Task: estimate the M06-HF result for Cd4SeTe3 [Amm2].
Answer: calculated minimum direct band gap 6.169 eV

Q: What does DFT-r2SCAN give for Cs2TeO4 [I-42m]?
A: The calculated minimum direct band gap is 3.798 eV.